Computed values

amorphous In-Zn oxide (In:Zn = 1:2), Zn atom (bonded to 4 O; 2.96 Å from the defect) at an O vacancy (charge 0; the missing O was bonded to 1 In and 3 Zn; nearest metals Zn at 1.7 Å, In at 2.4 Å, Zn at 2.4 Å, Zn at 2.7 Å and Zn at 3.0 Å) by r2SCAN (remark: not checked against measurements; a learned potential made the glass; with the core hole its sign may differ) -> initial-state Zn 1s binding-energy shift (relative to its element's mean in the defect-free film) 0.22 eV, initial-state Zn 1s binding-energy shift (relative to the same atom without the defect) 0.16 eV
amorphous indium gallium zinc oxide with an atomic ratio of In:Ga:Zn = 1:3:6, Zn atom (bonded to 4 O and 1 H; to 4 O without the defect; 2.22 Å from the defect) at an O vacancy with one H 4.0 Å away (charge -1; as H on metal; the missing O was bonded to 2 Ga and 2 Zn; the metals nearest to the vacant site are Ga at 1.3 Å, Zn at 1.8 Å, Zn at 2.0 Å, Zn at 3.1 Å and Ga at 3.6 Å) by r2SCAN (remark: not checked against measurements; a learned potential made the glass; metals trap two of the electrons, and in HSE06 such forms are almost never as stable as charge +1; includes a lasting rearrangement of the glass; without the cell's charged background, about 0.2 eV higher per unit of positive charge; with the core hole its sign may differ) -> initial-state Zn 1s binding-energy shift (relative to its element's mean in the defect-free film) -0.05 eV, initial-state Zn 1s binding-energy shift (relative to the same atom without the defect) -0.02 eV